Simulation summary

amorphous SiO2 on amorphous InGaZnO4 (model 2), added N atom (bonded to 1 O at 1.45 Å, 1 Ga at 1.91 Å, 1 Zn at 1.96 Å and 1 In at 2.17 Å; 2.2 Å into the amorphous InGaZnO4 from the interface) at an O vacancy with added N (charge +1; 2.2 Å into the amorphous InGaZnO4 from the interface) in a stack by DFT-HSE06 (remark: one small model of the interface; includes a wider rearrangement of the stack; atoms move off their sites) → net charge on N from ground-state IAO population analysis -0.71 e
Si3N4 on the polar faces of GaN, N atom (bonded to 2 Si at 1.73 to 1.77 Å and 1 Ga at 1.92 Å; 2.5 Å from the defect's centre; 1.2 Å into the amorphous Si3N4 from the interface at the Ga face (0001) of GaN) at an N vacancy (charge -1; 3.4 Å into the amorphous Si3N4 from the interface at the Ga face (0001) of GaN) in a stack by DFT-HSE06 (remark: one small model of the interface) → net charge on N from ground-state IAO population analysis -1.04 e
non-crystalline Al2O3 layer over a non-crystalline InGa3Zn2O8 underlayer, added N atom (bonded to 5 Al at 1.84 to 2.23 Å; 5.4 Å into the amorphous Al2O3 from the interface) at an O vacancy with added N (charge -1; 5.4 Å into the amorphous Al2O3 from the interface) in a stack by DFT-HSE06 (remark: one small model of the interface; includes a wider rearrangement of the stack) → net charge on N from ground-state IAO population analysis -1.11 e
amorphous HfO2 on amorphous InGa3Zn2O8, added N atom (bonded to 1 O at 1.23 Å, 1 In at 2.30 Å and 1 Hf at 2.59 Å; 0.1 Å into the amorphous HfO2 from the interface) at an O vacancy with added N (charge +3; spin moment 2 μB; 0.1 Å into the amorphous HfO2 from the interface) in a stack by DFT-HSE06 (remark: one small model of the interface; includes a wider rearrangement of the stack; atoms move off their sites) → net charge on N from ground-state IAO population analysis -0.16 e